compound, symmetry, method, result
NbBrCl₃, C2/m, r2SCAN+rVV10, E above hull 3 meV per atom; E_coh 3.92 eV atom⁻¹; theoretical density 3.61 g/cm³
Zr₂NbSn, P4/mmm, DFT (r2SCAN), K0 119 GPa
TaRhPdPt, I-4m2, DFT (r2SCAN), position of the reflectivity dip 600 nm; R at the reflectance dip 50 %
Ti₅Ga₃O, P6₃/mcm, DFT (r2SCAN), E_f -1.07 eV atom⁻¹
Li₄GaIrO₆, C2, DFT (r2SCAN), Bader volume averaged over Li sites 2.9 Å³; Bader volume averaged over Ga sites 6.9 Å³; Bader volume averaged over Ir sites 11.1 Å³; Bader volume averaged over O sites 12.9 Å³
La3Cu2Au4, C2/m, DFT (r2SCAN), E_f -0.71 eV atom⁻¹
Ti₂Ir₂BiSb, Pm, DFT (r2SCAN), mean atoms-in-molecules (AIM) charge on Ti 1.50 e; mean atoms-in-molecules (AIM) charge on Ir -1.65 e; mean atoms-in-molecules (AIM) charge on Bi 0.11 e; mean atoms-in-molecules (AIM) charge on Sb 0.20 e
H3B3O6, Pnma, r2SCAN+rVV10, effective mass of electrons along the crystallographic b axis 0.49 m₀; electron effective mass along [001] 0.63 m₀; electron effective mass along a 0.64 m₀
Sr2Pd6GeBi, C2/m, DFT (r2SCAN), small-sphere absorption in water over the 400–700 nm range 19 μm²/μm³; small-sphere absorption in water over the 700–1350 nm range 7.4 μm²/μm³
Hf₂MoRu, P4/mmm, DFT (r2SCAN), nearest-neighbour Hf–Mo distance 2.83 Å; nearest-neighbour Hf–Ru distance 2.83 Å
ordered Ba₀.₅Sr₀.₅O, R-3m, hybrid DFT (HSE06), calculated Eg^dir 4.00 eV; calculated Eg^SOC 3.95 eV
IrCuZn₂, I4/mmm, DFT (r2SCAN), "plasma frequency 6.55 eV; vF,rms 9.14 ×10⁵ m/s; ρ0λ product 10.6 ×10⁻¹⁶ Ω m²; smallest principal plasma frequency 5.58 eV; largest intraband plasma frequency 8.14 eV; product of resistivity and electron mean free path along the most favourable axis 6.69 ×10⁻¹⁶ Ω m²"